According to r²SCAN+rVV10, BaSrNiMoO6 (F-43m) (remark: doubtful: the cell and its end members may not have kept one structure) has a formation energy referenced to the Fm-3m phases of Ba2NiMoO6 and Sr2NiMoO6 of 7.248 meV atom⁻¹.